First-principles data

NbO8Ti3 (No. 10) / r2SCAN+rVV10 (remark: the magnetic order is undecided) / highest magnetic moment on any atom: 0.11 μB / saturation magnetization: 0.04 T / absolute value of the spin polarization at EF: 61 % / energy of the lowest non-ferromagnetic order relative to the ferromagnetic state: 1 meV per magnetic atom
FeNdO3 (No. 62) / DFT-r2SCAN (remark: 4f moments left out) / highest magnetic moment on any atom: 3.80 μB / saturation magnetization: 0.00 T / energy of the lowest non-ferromagnetic order relative to the ferromagnetic state: -300 meV per magnetic atom [experiment: ordered moment = 4.57 μB (orthorhombic perovskite, powder, for Fe, neutron diffraction), saturation magnetisation = 0.00616 T (orthoferrite, weak net moment of canted antiferromagnet)]
CuLi4Ni3O16P4 (No. 6) / r2SCAN+U / highest magnetic moment on any atom: 1.72 μB / saturation magnetization: 0.04 T / energy of the lowest non-ferromagnetic order relative to the ferromagnetic state: -8 meV per magnetic atom
Fe3Mn (No. 223) / DFT-r2SCAN / highest magnetic moment on any atom: 3.24 μB / saturation magnetization: 1.14 T / absolute value of the spin polarization at EF: 45 % / energy of the lowest non-ferromagnetic order relative to the ferromagnetic state: -63 meV per magnetic atom
LiAcBi (P-6m2) / DFT-PBEsol / highest magnetic moment on any atom: 0.20 μB / saturation magnetization: 0.10 T / absolute value of the spin polarization at EF: 40 %
Fe29Si5Tb4 (No. 12) / DFT-r2SCAN (remark: 4f moments left out) / highest magnetic moment on any atom: 2.77 μB / saturation magnetization: 1.57 T / absolute value of the spin polarization at EF: 48 % / energy of the lowest non-ferromagnetic order relative to the ferromagnetic state: 39 meV per magnetic atom
MnNi2O24P6Ti3 (No. 146) / r2SCAN+U / highest magnetic moment on any atom: 4.12 μB / saturation magnetization: 0.00 T / energy of the lowest non-ferromagnetic order relative to the ferromagnetic state: -4 meV per magnetic atom
Cr2FeSe4 (No. 12) / DFT-r2SCAN / highest magnetic moment on any atom: 3.40 μB / saturation magnetization: 0.00 T / energy of the lowest non-ferromagnetic order relative to the ferromagnetic state: -25 meV per magnetic atom [experiment: ordered moment = 3.4 μB (monoclinic, for Fe, neutron diffraction)]
FeMnSi2 (No. 4) / DFT-r2SCAN / highest magnetic moment on any atom: 1.99 μB / saturation magnetization: 0.81 T / absolute value of the spin polarization at EF: 67 % / energy of the lowest non-ferromagnetic order relative to the ferromagnetic state: 21 meV per magnetic atom
Fe2LaO7Sr2 (No. 139) / r2SCAN+U (remark: the magnetic order is undecided) / highest magnetic moment on any atom: 3.73 μB / saturation magnetization: 0.69 T / absolute value of the spin polarization at EF: 100 % / energy of the lowest non-ferromagnetic order relative to the ferromagnetic state: 0.0 meV per magnetic atom
GaLiY3 (No. 63) / DFT-r2SCAN / highest magnetic moment on any atom: 0.27 μB / saturation magnetization: 0.00 T / absolute value of the spin polarization at EF: 0.00 % / energy of the lowest non-ferromagnetic order relative to the ferromagnetic state: -35 meV per magnetic atom
Cl6Sr2V (No. 14) / DFT-r2SCAN (remark: the magnetic order is undecided) / highest magnetic moment on any atom: 2.44 μB / saturation magnetization: 0.15 T / energy of the lowest non-ferromagnetic order relative to the ferromagnetic state: 0.0 meV per magnetic atom
Mn2Fe21B6 (Fm-3m) / DFT-r2SCAN (remark: the magnetic order is undecided) / highest magnetic moment on any atom: 3.81 μB / saturation magnetization: 1.61 T / absolute value of the spin polarization at EF: 29 % / energy of the lowest non-ferromagnetic order relative to the ferromagnetic state: -11 meV per magnetic atom
MnI2·2H2O (C2/m) / DFT-r2SCAN (remark: the magnetic order is undecided) / highest magnetic moment on any atom: 4.13 μB / saturation magnetization: 0.36 T / energy of the lowest non-ferromagnetic order relative to the ferromagnetic state: -2 meV per magnetic atom
Fe8Rh (I4/mmm) / DFT-r2SCAN / highest magnetic moment on any atom: 2.95 μB / saturation magnetization: 2.42 T / absolute value of the spin polarization at EF: 67 % / energy of the lowest non-ferromagnetic order relative to the ferromagnetic state: 265 meV per magnetic atom
Au2Pt3 (No. 166) / DFT-r2SCAN (remark: the magnetic order is undecided) / highest magnetic moment on any atom: 0.40 μB / saturation magnetization: 0.00 T / absolute value of the spin polarization at EF: 0.00 % / energy of the lowest non-ferromagnetic order relative to the ferromagnetic state: -2 meV per magnetic atom
Fe12Gd2P7 (No. 6) / DFT-r2SCAN (remark: the magnetic order is undecided) / highest magnetic moment on any atom: 7.04 μB / saturation magnetization: 0.40 T / absolute value of the spin polarization at EF: 18 % / energy of the lowest non-ferromagnetic order relative to the ferromagnetic state: -38 meV per magnetic atom
Ge6HfMn6 (No. 191) / DFT-r2SCAN / highest magnetic moment on any atom: 2.42 μB / saturation magnetization: 0.00 T / absolute value of the spin polarization at EF: 0.00 % / energy of the lowest non-ferromagnetic order relative to the ferromagnetic state: -15 meV per magnetic atom
AlCo3Fe2 (No. 164) / DFT-r2SCAN / highest magnetic moment on any atom: 3.00 μB / saturation magnetization: 1.70 T / absolute value of the spin polarization at EF: 100 % / energy of the lowest non-ferromagnetic order relative to the ferromagnetic state: 142 meV per magnetic atom
Ni2V4O9 (Cc) / r2SCAN+U / highest magnetic moment on any atom: 1.64 μB / energy of the lowest non-ferromagnetic order relative to the ferromagnetic state: -34 meV per magnetic atom
rutile-type F2Mn / DFT-r2SCAN / highest magnetic moment on any atom: 4.22 μB / saturation magnetization: 0.00 T / energy of the lowest non-ferromagnetic order relative to the ferromagnetic state: -32 meV per magnetic atom [experiment: ordered moment = 5 μB (rutile, for Mn)]
Ba2InNa2 (No. 127) / DFT-r2SCAN / highest magnetic moment on any atom: 0.06 μB / saturation magnetization: 0.00 T / absolute value of the spin polarization at EF: 0.00 %
Ba2NbO6Yb (No. 225) / DFT-r2SCAN (remark: the magnetic order is undecided) / highest magnetic moment on any atom: 0.94 μB / saturation magnetization: 0.08 T / energy of the lowest non-ferromagnetic order relative to the ferromagnetic state: 0.0 meV per magnetic atom
Ca2MnO4 (No. 139) / DFT-r2SCAN / highest magnetic moment on any atom: 2.36 μB / saturation magnetization: 0.00 T / energy of the lowest non-ferromagnetic order relative to the ferromagnetic state: -85 meV per magnetic atom [experiment: ordered moment = 2 μB (tetragonal, for Mn, 4.2 K)]
Ba3O9Ru2Zr (No. 194) / DFT-r2SCAN (remark: the magnetic order is undecided) / highest magnetic moment on any atom: 0.52 μB / saturation magnetization: 0.11 T / absolute value of the spin polarization at EF: 93 % / energy of the lowest non-ferromagnetic order relative to the ferromagnetic state: -7 meV per magnetic atom
Sc3Ga4 (Immm) / r2SCAN+rVV10 (remark: the magnetic order is undecided) / highest magnetic moment on any atom: 0.22 μB / saturation magnetization: 0.00 T / absolute value of the spin polarization at EF: 0.00 % / energy of the lowest non-ferromagnetic order relative to the ferromagnetic state: -1 meV per magnetic atom
Fe2Ge2Y (No. 139) / DFT-r2SCAN / highest magnetic moment on any atom: 2.76 μB / saturation magnetization: 0.74 T / absolute value of the spin polarization at EF: 4 % / energy of the lowest non-ferromagnetic order relative to the ferromagnetic state: 32 meV per magnetic atom
L10 GaMn / DFT-r2SCAN / highest magnetic moment on any atom: 3.44 μB / saturation magnetization: 0.00 T / absolute value of the spin polarization at EF: 0.00 % / energy of the lowest non-ferromagnetic order relative to the ferromagnetic state: -73 meV per magnetic atom [experiment: GaMn (L1_0, P4/mmm): saturation magnetisation = 0.78 T]
Al2FeS4 (No. 164) / r2SCAN+rVV10 / highest magnetic moment on any atom: 3.41 μB / saturation magnetization: 0.00 T / energy of the lowest non-ferromagnetic order relative to the ferromagnetic state: -5 meV per magnetic atom
Sc4ZnGa3 (Amm2) / DFT-r2SCAN (remark: the magnetic order is undecided) / highest magnetic moment on any atom: 0.18 μB / saturation magnetization: 0.10 T / absolute value of the spin polarization at EF: 11 %
MnO6Se2Sr (No. 14) / r2SCAN+U / highest magnetic moment on any atom: 4.18 μB / saturation magnetization: 0.00 T / energy of the lowest non-ferromagnetic order relative to the ferromagnetic state: -5 meV per magnetic atom
inverse spinel Fe2NiO4 (No. 91) / r2SCAN+U / highest magnetic moment on any atom: 3.94 μB / saturation magnetization: 0.32 T / energy of the lowest non-ferromagnetic order relative to the ferromagnetic state: -208 meV per magnetic atom [experiment: Fe2NiO4 (Fd-3m): ordered moment = 4.73 μB (for Fe, octahedral site, neutron diffraction); Fe2NiO4 (spinel, Fd-3m): saturation magnetisation = 0.34 T (saturation)]